Hf2Nb2CN3 [P2/m] by DFT-PBEsol => heat of formation -1.32 eV per atom
La6Co2N [C2/m] by WC (remark: doubtful: it includes the strain energy of another functional's geometry) => heat of formation -0.34 eV per atom
Co4Pt5Ni [P4/mmm] by DFT-PBEsol => heat of formation -0.08 eV per atom
Fe5W3B8 [C2] by OFR2 (remark: doubtful: it includes the strain energy of another functional's geometry) => heat of formation -0.28 eV per atom
CuCdGaS3 [Cm] by r2SCAN+D4 => heat of formation -0.76 eV per atom
Ag2ZnBr4 [P-42m] by DFT-PBEsol => heat of formation -0.65 eV per atom
Cu2CdGeSeS3 [Cm] by DFT-PBEsol => heat of formation -0.41 eV per atom
ZrV2Ga4 [I4/mmm] by vdW-DF-cx (remark: doubtful: it includes the strain energy of another functional's geometry) => heat of formation -0.42 eV per atom